DFT results

With r2SCAN, we obtain for KSr7V4O16TeBr (P1) a shear modulus of 18 GPa and a Young's modulus of 47 GPa.

With PBEsol, we obtain for VMo (Pm-3m) a formation energy of -0.1 eV per atom.